DFT results

Zr3Ru3SiP2 (P-62m) by DFT-r2SCAN -> volumetric mass density 7.99 g/cm3, energy relative to competing phases -41 meV atom⁻¹, cohesive energy (E_coh) 6.45 eV per atom, N(EF) 0.47 per eV per atom
Ca3AsN (Pnma) by DFT-HSE06 -> computed bandgap energy 1.68 eV
Ag47SbS24 (Amm2), (120) surface by DFT-r2SCAN -> specific surface energy 0.32 J m-2
Be5Ge2Si3N10 (C222) by TASK -> computed TASK band gap indirectness (E_dir − Eg) 0.00 eV
Cu6Sn5(1 0 2) slab (C2/c) by RPBE -> work function 4.19 eV
Zr3Ni2Si3 (Cmcm) by DFT-r2SCAN -> volumetric mass density 6.34 g/cm3, energy relative to competing phases 0 meV atom⁻¹, cohesive energy (E_coh) 6.00 eV per atom, N(EF) 0.43 per eV per atom
La3InTh2N4 (P63/mmc) by DFT-r2SCAN -> cell volume per atom 20.9 Å³ per atom
YZr2VO8 (I-42m) by DFT-r2SCAN -> cell volume per atom 11.7 Å³ per atom
Na3Ti3Mo4Si4N16(0001) slab (P3m1) by DFT-r2SCAN -> specific surface energy 0.04 J m-2
TaAl2Ge (I4/mmm), (112) surface by DFT-r2SCAN -> work function 4.39 eV
Ni4SnSb12 (Im-3) by DFT-r2SCAN -> net spin moment 0.00 μB per atom
Th7ZrN8H8(1 1 0) slab (F-43m) by DFT-r2SCAN -> ionization energy 3.76 eV
KScO2(10-14) slab (R-3m) by HSE06, as a correction to r2SCAN -> HSE06 ionization potential of the most stable surface 4.93 eV, EA (HSE06) -0.44 eV
Mg3GeS4 (Pmmn) by DFT-HSE06 -> cell volume per atom 21.9 Å³ per atom
MoGe2 (P6222) by DFT-r2SCAN -> computed bandgap energy 0.00 eV [experiment: MoGe2 (phase not stated): band gap = 0 eV (metallic, no gap)]
TaCu6Ga4Al2 (Immm) by DFT-r2SCAN -> net spin moment 0.00 μB per atom